At the ωB97M-V//ωB97X-D3(BJ) level, the gas-phase dissociation Ni(vtms)(CO)2 → Ni(vtms)(CO) + CO (vtms: vinyltrimethylsilane) (remark: not checked against measurements) shows a dissociation energy at 0 K of 1.45 eV.
According to B2GP-PLYP-D3(BJ)//ωB97X-D3(BJ), the gas-phase dissociation SiCl3(dmp) → SiCl3 + dmp (dmp: 3-dimethylaminopropyl) (remark: not checked against measurements) has a dissociation energy at 0 K of 3.91 eV.
At the CCSD(T)//ωB97X-D3(BJ) level, the gas-phase dissociation MgHEt → MgH + C2H5 (remark: not checked against measurements) shows a dissociation energy at 0 K of 2.44 eV.
At the r2SCAN-D4//ωB97X-D3(BJ) level, the removal of CO from gaseous FeI2(CO)2 to leave FeI2(CO) (remark: not checked against measurements; a ground state's spin is unsure) shows a dissociation energy at 0 K of 0.90 eV.
At the CCSD(T)//ωB97X-D3(BJ) level, the gas-phase bond fission of PCl2Br yielding PCl2 + Br (remark: not checked against measurements) shows a dissociation energy at 0 K of 2.56 eV.
At the B2GP-PLYP-D3(BJ)//ωB97X-D3(BJ) level, the gas-phase dissociation SbMe2(NHMe) → SbMe(NHMe) + CH3 (remark: not checked against measurements) shows a dissociation energy at 0 K of 2.38 eV.
According to B2GP-PLYP-D3(BJ)//ωB97X-D3(BJ), the gas-phase dissociation RuMe2 → RuMe + CH3 (remark: not checked against measurements) has a dissociation energy at 0 K of 2.29 eV.
According to B2GP-PLYP-D3(BJ)//ωB97X-D3(BJ), the removal of CO from gaseous Ni(CO)2(PH3) to leave Ni(CO)(PH3) (remark: not checked against measurements) has a dissociation energy at 0 K of 1.85 eV.
According to ωB97M-V//ωB97X-D3(BJ), the gas-phase dissociation RuH2(PF3)3 → RuH2(PF3)2 + PF3 (remark: not checked against measurements) has a dissociation energy at 0 K of 1.73 eV.
According to r2SCAN-D4//ωB97X-D3(BJ), the gas-phase dissociation MoCl4(OiPr) → MoCl4 + OiPr (remark: not checked against measurements) has a dissociation energy at 0 K of 2.47 eV.
At the ωB97M-V//ωB97X-D3(BJ) level, the gas-phase dissociation WO2H(OiPr) → WO2(OiPr) + H (remark: not checked against measurements) shows a dissociation energy at 0 K of 3.45 eV.
According to ωB97M-V//ωB97X-D3(BJ), the gas-phase dissociation Hf(EtCp)(NMe2) → Hf(NMe2) + EtCp (remark: not checked against measurements; spin-contaminated) has a dissociation energy at 0 K of 4.16 eV.
According to PBE0-D3(BJ)//ωB97X-D3(BJ), the gas-phase dissociation RhH(OAc)2 → Rh(OAc)2 + H (remark: not checked against measurements) has a dissociation energy at 0 K of 2.46 eV.
According to B2GP-PLYP-D3(BJ)//ωB97X-D3(BJ), the removal of OH from gaseous TaCl3(OH) to leave TaCl3 (remark: not checked against measurements; a ground state's spin is unsure) has a dissociation energy at 0 K of 4.92 eV.
At the ωB97M-V//ωB97X-D3(BJ) level, the gas-phase dissociation Te(NHMe)2 → Te(NHMe) + NHMe (remark: not checked against measurements) shows a dissociation energy at 0 K of 2.01 eV.
According to r2SCAN-D4//ωB97X-D3(BJ), the gas-phase dissociation W(NtBu) → W + NtBu (remark: not checked against measurements; a ground state's spin is unsure) has a dissociation energy at 0 K of 4.88 eV.